Calculated properties

Formula  Space group  Case  Theory  Remark  Result
YCoGa  Pnma  (101) surface  RPBE  on (101), next to Co and Y  dissociative adsorption barrier of gas-phase N₂ (RPBE) 0.07 eV; activation barrier E_a for N₂(ads) dissociation calculated with the RPBE functional 1.16 eV; RPBE energy of the N₂ dissociation transition state relative to the gas-phase molecule and clean surface 0.07 eV; RPBE dissociative adsorption energy of N₂ (adjacent fragments) -1.23 eV
Hf18Si11N22  P-62m  -  r2SCAN meta-GGA  -  density ρ 9.66 g/cm3; decomposition energy (negative if stable) 144 meV per atom; energy of cohesion 6.71 eV/atom; electronic DOS g(E_F) 0.27 per eV per atom
Zr₂₇C₂₆  Fm3̄m, no. 225  hydrogen interstitial  r2SCAN meta-GGA  -  E_bind (single H interstitial) 1.04 eV; ΔV on adding one H atom -0.3 Å^3; M_tot(host cell + one H atom) − M_tot(host cell) 0.00 μ_B
NbW3  Cmcm  -  r2SCAN meta-GGA  -  formation energy from the elements -0.05 eV/atom
NiY₃  Cmcm, no. 63  -  r2SCAN meta-GGA  -  maximum local magnetic moment 0.13 μ_B; μ_0M 0.13 T; magnitude of the spin polarisation P at the Fermi energy 18 %; energy by which FM order is favored over the best competing order 18 meV per magnetic atom
MoMnO₄  R3̄, no. 148  -  r²SCAN+U+rVV10  -  calculated minimum direct energy gap 2.65 eV; calculated E_g^SOC 2.61 eV
BiNaS₂  I4₁/amd, no. 141  neutral vacant bismuth site, Bi-rich  r2SCAN meta-GGA  -  E_f 3.11 eV
Cr₂AgF₇  Imma, no. 74  -  HSE06 hybrid DFT  -  calculated energy band gap 3.25 eV
Ta2CSe  P-3m1  -  r2SCAN meta-GGA  -  formation energy from the elements -0.70 eV/atom
SmMnO3  Pnma  -  r²SCAN+U  -  formation energy from the elements -3.01 eV/atom
MnMo₇Ge₈Si₈  I4mm, no. 107  -  r2SCAN meta-GGA  -  modulus of rigidity 159 GPa; Young's modulus E 370 GPa
Al₃Li₃SbAsTe₂Br₂  Pmm2, no. 25  -  r²SCAN+rVV10  -  formation energy from the elements -0.97 eV/atom
Y₃LaN₄  Pmn2₁, no. 31  neutral vacant nitrogen site, N-rich  r2SCAN meta-GGA  -  E_f 3.71 eV
CuBiS  P1, no. 1  neutral vacant copper site, Cu-rich  r2SCAN meta-GGA  -  E_f 0.21 eV
InMgPTe  Pmn2₁, no. 31  -  r²SCAN+rVV10  -  formation energy from the elements -0.63 eV/atom
Al₂ZnP₂S  Pmn2₁, no. 31  -  r2SCAN meta-GGA  -  modulus of rigidity 46 GPa; Young's modulus E 116 GPa